First-principles data

Within hybrid DFT (HSE06), CMoPbTi (P6$_{3}$mc, hexagonal) is found to have a formation energy of -0.32 eV/atom. Within PET-OMat-S (machine-learned potential), Au$_{4}$LaZn$_{3}$ (P4/mmm, tetragonal) is found to have a formation energy of -0.41 eV/atom.